Calculated properties

## MoPbF₆ (space group #166), fixed BaMoF₆ cell
TASK results
net moment: 0.2 μB per atom

## D03 GaFe₃
AM05+SOC results
remark: doubtful
net moment: 1.5 μB per atom